Simulation summary

Q: What does ωB97X-D3(BJ) give for the gas-phase ligand-exchange reaction Hf(N(CH3)2)4 + SiH2Cl2 → Hf(N(CH3)2)3Cl + SiH2ClN(CH3)2?
A: The Hf-N distance (reacting bond in the first reactant) is 2.05 Å, the Hf-N Mayer bond order (reacting bond in the first reactant) is 1.04, the Hirshfeld charge on the Hf in the first reactant is 0.70 e, the Si-Cl distance (reacting bond in the second reactant) is 2.04 Å, the Si-Cl Mayer bond order (reacting bond in the second reactant) is 1.18 and the Hirshfeld charge on the Si in the second reactant is 0.35 e.

Q: What does ωB97X-D3(BJ) give for the gas-phase protolysis Hf(CH3O)(NH2)3 + NH3 → Hf(NH2)4 + CH3OH?
A: The Hf-N distance (new bond in the first product) is 2.05 Å, the Hf-N Mayer bond order (new bond in the first product) is 1.09, the Hirshfeld charge on the Hf in the first product is 0.78 e, the H-O distance (new bond in the second product) is 0.96 Å and the H-O Mayer bond order (new bond in the second product) is 0.98.